Computed values

gallium nitride, (Mn_{Ga}–Mg_{Ga}) defect complex, charge 0, spin 3/2, about Cs symmetry, nucleus: Ga with 4 N at 1.94 to 1.98 Å, 3.18 Å from the atom with the most spin, mean of 2 alike by DD-PBE0 on HSE06 geometries => CQ(⁶⁹Ga) 11.7 MHz, site spin magnetisation (Voronoi-cell integration) 0.012 electrons